First-principles data

Calculations on an isolated sheet of GeS (uniaxial strain ε<sub>yy</sub> = -0.8%, y in-plane and ⊥ shortest lattice vector) with PBEsol (remark: doubtful) yield a unit-cell edge length b of 3.977 angstrom.